crystal	space group	system	method	remark	substitutional energy [eV]
IrCu2O5	#15	selenium incorporated on the oxygen sublattice (2-fold site), sublattice concentration 1/30	HSE	doubtful: it includes the strain energy of another functional's geometry	2.30
Be2Hf	#191	scandium incorporated on the hafnium sublattice, sublattice concentration 1/12	r²SCAN	-	0.45
Pt2SSe2Te	#6	phosphorus incorporated on the tellurium sublattice (site 2 of 2), sublattice concentration 1/4	PET-OMAD-S (machine-learned potential)	doubtful: it includes the strain energy of another functional's geometry	0.09
La4SiAs2Se	#10	phosphorus incorporated on the silicon sublattice, sublattice concentration 1/4	r²SCAN	-	-2.46
kesterite Cu2ZnGeS4	I-4	Ag substituting for Zn, 1 in 4	r2SCAN+SOC	-	1.76
InGa3Se3S	-	zinc incorporated on the gallium sublattice (next to 1 In, 1 S and 2 Se) in a sheet, sublattice concentration 1/12	optPBE-vdW	doubtful: it includes the strain energy of another functional's geometry	0.66
Pd3In2S2	#166	nitrogen incorporated on the sulfur sublattice, sublattice concentration 1/8	HSE	-	2.71
BaAu2Ga2	P4/nmm	In substituting for Ga (4-fold site), 1 in 16	optB88-vdW	doubtful: it includes the strain energy of another functional's geometry	0.18
Co3Si	P63/mmc	Sb substituting for Co, 1 in 18	BEEF-vdW	-	1.95
HfSb2	I4/mcm	Zr substituting for Hf, 1 in 8	r2SCAN+SOC	doubtful: it includes the strain energy of another functional's geometry	-0.45
Ga7Te10	#155	indium incorporated on the gallium sublattice (site 1 of 3), sublattice concentration 1/14	SevenNet-l3i5 (machine-learned potential)	-	0.06
Ba2LaPd4Sn3	C222	Cs substituting for Ba, 1 in 6	MACE-MPA-0 (machine-learned potential)	-	1.69
Ba2RhAgN	P4/mmm	Mn substituting for Ag, 1 in 6	GGA-PBEsol	-	2.47
PtTe	#166	niobium incorporated on the platinum sublattice, sublattice concentration 1/14	r²SCAN	doubtful: it includes the strain energy of another functional's geometry	0.22
Sc2TiRh5B2	#127	hafnium incorporated on the scandium sublattice, sublattice concentration 1/8	r2SCAN+SOC	doubtful: it includes the strain energy of another functional's geometry	0.31
MgC2	#136	gold incorporated on the magnesium sublattice, sublattice concentration 1/16	r2SCAN+rVV10	-	3.83
W2S2SeTe	#156	iodine incorporated on the tellurium sublattice (site 2 of 2), sublattice concentration 1/6	r²SCAN	doubtful: it includes the strain energy of another functional's geometry	0.99
CaAl4	#139	scandium incorporated on the calcium sublattice, sublattice concentration 1/9	HSE	-	0.89
Be2Ge2PAs3	C2	Pb substituting for Ge, 1 in 8	r²SCAN	-	0.97
BaSe2S	P-421m	Rb substituting for Ba, 1 in 8	PBEsol+D3	doubtful: it includes the strain energy of another functional's geometry	2.61
ScIr2In	Fm-3m	Mg substituting for In, 1 in 8	HSE	-	-0.41
AlSiP	P3m1	Ga substituting for Al (next to 3 P and 1 Si), 1 in 18	HSE	-	0.29
CaNi4Si6	#121	tin incorporated on the silicon sublattice (8-fold site), sublattice concentration 1/18	r2SCAN+SOC	doubtful: it includes the strain energy of another functional's geometry	0.69
Y3Zn	#123	cadmium incorporated on the zinc sublattice, sublattice concentration 1/8	SevenNet-0 (machine-learned potential)	-	-0.02